First-principles data

## CsLiTeBr5Cl [P1]
GGA-PBEsol results
mean distance from Br to its 2 nearest neighbours: 2.713 Å

## Ti3Al7 [P-1], In substituting for Al (site 3 of 4), 1 in 21
r²SCAN results
density of states within about 0.4 eV of the Fermi level: 0.441 states/eV per atom

## PbTi2SnO6 [Amm2]
N12 results
shear modulus (Hill average): 41.84 GPa
Young's modulus (Hill average): 104.7 GPa
Poisson's ratio (Hill average): 0.251
longitudinal speed of sound in a polycrystal: 4.425 km/s
transverse speed of sound in a polycrystal: 2.551 km/s
elastic Debye temperature: 355.3 K

## CoTeBr [Cm], I dopant on a Te site, sublattice concentration 1/12
r²SCAN results
net spin moment of the cell: 5 μB
largest spin moment on one atom: 2.239 μB

## Sc3Pt4In [R-3m]
HSE results
remark: doubtful: it includes the strain energy of another functional's geometry
formation energy: -1.26 eV/atom

## HgGaSbTe(11-20) slab [R3m], 4.4 Å thin film
DFT-LDA results
calculated smallest direct gap: 1.438 eV

## LaYSeS [R3m]
DFT-LDA results
density of states within about 0.2 eV of the Fermi level: 0.413 states/eV per atom
mean Fermi velocity: 5.255 10⁵ m/s

## IrPtB4 [Pmm2]
vdW-DF2 results
density of states within about 0.4 eV of the Fermi level: 0.327 states/eV per atom